First-principles data

isolated Ir adatom on Mo(100)
functional: DFT-PBEsol
nearest Mo neighbor distance at the minimum-energy binding site: 2.54 angstrom
had at the global-minimum site (zero at the clean surface's outermost atom): 1.11 angstrom
atoms-in-molecules (AIM) charge at the lowest-energy site: -1.06 e
size of the adatom's Hirshfeld spin moment at its lowest-energy binding site: 0.00 Bohr magnetons

single Ga atom adsorbed on the pristine β-Mo₂N(001) surface
functional: rev-vdW-DF2
nearest Mo neighbor distance at the minimum-energy binding site: 2.66 angstrom
had at the global-minimum site (zero at the clean surface's outermost atom): 1.33 angstrom
atoms-in-molecules (AIM) charge at the lowest-energy site: -0.13 e
size of the adatom's Hirshfeld spin moment at its lowest-energy binding site: 0.00 Bohr magnetons